First-principles data

When the wet chemical oxidation of the Si-Si bond of Si(SiH3)(OH)F-SiH3 (Si cluster model) with aqueous H2O2 (stepwise oxidative pathway, 1 M etchant, 3 added explicit waters) is calculated with B3LYP-D4/C-PCM (remark: this method missed its lab check), the Gibbs free energy increase at 25 °C between the two points that define the ωB97M-V barrier is 70.9 kJ/mol.

We ran B3LYP-D4/C-PCM on Ge–Ge bond scission in Ge(GeH3)(OH)2-GeH3 (Ge cluster model) by aqueous HF2⁻ in the presence of NH4⁺ (reactants plus 3 explicit H2O, preformed etchant complex conc. 1 M, direct non-adduct route) (remark: this method missed its lab check; ωB97M-V's barriers for Ge and SiGe are far above those from measured etch rates) and found that its Gibbs free energy increase at 25 °C between the two points that define the ωB97M-V barrier is 133.1 kJ/mol.

We ran B3LYP-D4/C-PCM on B–O hydrolysis (cluster: B(OH)2-OB(OH)2, model for: B2O3, reagent and solvent: water) (associative mechanism, in pure water, 3 extra water molecules treated explicitly) (remark: this method missed its lab check) and found that its Gibbs free energy increase at 25 °C between the two points that define the ωB97M-V barrier is 47.0 kJ/mol.

We ran B3LYP-D4/C-PCM on the scission of the Si-N bond of Si(NH2)F2-NH2 (a Si3N4 model cluster) by OH⁻ in aqueous solution (3 extra explicit H2O, [etchant] = 1 M, associative pathway) (remark: this method missed its lab check; ωB97M-V's Si-N barriers are far below those from measured etch rates) and found that its Gibbs free energy increase at 25 °C between the two points that define the ωB97M-V barrier is 42.8 kJ/mol.

We ran B3LYP-D4/C-PCM on H3PO4-assisted hydrolysis of the Si–Ge bond in the SiGe cluster model Si(GeH3)(OH)2-GeH3 in aqueous solution (3 extra explicit H2O, [etchant] = 1 M, associative pathway) (remark: this method missed its lab check; ωB97M-V's barriers for Ge and SiGe are far above those from measured etch rates) and found that its Gibbs free energy increase at 25 °C between the two points that define the ωB97M-V barrier is 87.5 kJ/mol.

We ran B3LYP-D4/C-PCM on the scission of the Si-N bond of Si(OH)3-N(SiH3)2 (a Si3N4 model cluster) by OH⁻ in aqueous solution (3 extra explicit H2O, [etchant] = 1 M, associative pathway) (remark: this method missed its lab check; ωB97M-V's Si-N barriers are far below those from measured etch rates) and found that its Gibbs free energy increase at 25 °C between the two points that define the ωB97M-V barrier is 89.1 kJ/mol.

We ran B3LYP-D4/C-PCM on Zr-N bond breaking by aqueous HF etchant on surface-oxidized Zr nitride (surface cluster model ZrF3-NHZr(OH)3) (extra explicit waters: 3, etchant: 1 M, path: new group binds to the metal first) (remark: this method missed its lab check; the metal has fewer neighbors than in many solids, so may react far more easily than its film; the metal may hold too few waters; ωB97M-V's barriers on metals are below measured ones; forms with a further bridge, which can be much lower, were left out) and found that its Gibbs free energy increase at 25 °C between the two points that define the ωB97M-V barrier is 56.7 kJ/mol.

When Si-N bond breaking by HF(aq) in SiCN modeled as a Si(OH)3-N(CH3)2 cluster (3 extra explicit H2O, [etchant] = 1 M, associative pathway) is calculated with B3LYP-D4/C-PCM (remark: this method missed its lab check; ωB97M-V's Si-N barriers are far below those from measured etch rates), the Gibbs free energy increase at 25 °C between the two points that define the ωB97M-V barrier is 10.2 kJ/mol.

We ran B3LYP-D4/C-PCM on Si–O scission by OH⁻(aq) at the SiF2-O linkage of the ring cluster SiF2O(SiH2O)2 representing strained SiO2 (3 extra explicit H2O, [etchant] = 1 M, associative pathway) (remark: this method missed its lab check) and found that its Gibbs free energy increase at 25 °C between the two points that define the ωB97M-V barrier is 28.5 kJ/mol.

When the splitting of Si(OH)3-OH at its Si-O bond by HF2⁻ dissolved in water (3 extra explicit H2O, [etchant] = 1 M, associative pathway) is calculated with B3LYP-D4/C-PCM (remark: this method missed its lab check), the Gibbs free energy increase at 25 °C between the two points that define the ωB97M-V barrier is 53.6 kJ/mol.

We ran B3LYP-D4/C-PCM on the splitting of the Si–Si bond of the SiGe model cluster Si(GeH3)2(OH)-SiH3 with water as both reactant and solvent (pure water, 3 explicit water molecules added, direct reaction, no adduct formed) (remark: this method missed its lab check) and found that its Gibbs free energy increase at 25 °C between the two points that define the ωB97M-V barrier is 115.6 kJ/mol.

When aqueous hydrolysis of Si(OH)F2-OH at the Si–O linkage (associative mechanism, in pure water, 3 extra water molecules treated explicitly) is calculated with B3LYP-D4/C-PCM (remark: this method missed its lab check; a lower path may exist), the Gibbs free energy increase at 25 °C between the two points that define the ωB97M-V barrier is 63.6 kJ/mol.

When the splitting of the silicon–hydrogen bond of SiH(SiH3)2–H (a cluster mimicking silicon) by the F⁻ anion in water (3 extra explicit H2O, [etchant] = 1 M, associative pathway) is calculated with B3LYP-D4/C-PCM (remark: this method missed its lab check), the Gibbs free energy increase at 25 °C between the two points that define the ωB97M-V barrier is 125.7 kJ/mol.

When Zr–O bond cleavage in Zr(OH)3-OZr(OH)3 (a cluster model of ZrO2) by H2PO4⁻ in aqueous solution (extra explicit waters: 3, etchant: 1 M, path: new group binds to the metal first) is calculated with B3LYP-D4/C-PCM (remark: this method missed its lab check; the metal has fewer neighbors than in many solids, so may react far more easily than its film; the metal may hold too few waters; ωB97M-V's barriers on metals are below measured ones; forms with a further bridge, which can be much lower, were left out), the Gibbs free energy increase at 25 °C between the two points that define the ωB97M-V barrier is 38.6 kJ/mol.

We ran B3LYP-D4/C-PCM on Sc-O bond breaking by HF(aq) in Sc2O3 modeled as a Sc(OH)2(H2O)-OSc(OH)2(H2O) cluster (extra explicit waters: 3, etchant: 1 M, path: new group binds to the metal first) (remark: this method missed its lab check; the metal has fewer neighbors than in many solids, so may react far more easily than its film; the metal may hold too few waters; ωB97M-V's barriers on metals are below measured ones; forms with a further bridge, which can be much lower, were left out) and found that its Gibbs free energy increase at 25 °C between the two points that define the ωB97M-V barrier is 46.6 kJ/mol.

We ran B3LYP-D4/C-PCM on the aqueous cleavage of the Si-Si bond of Si(SiH3)(PH2)(OH)-SiH3 (a cluster model of silicon with phosphorus) by HF (3 further explicit waters, etchant at 1 mol/L, associative path) (remark: this method missed its lab check) and found that its Gibbs free energy increase at 25 °C between the two points that define the ωB97M-V barrier is 109.4 kJ/mol.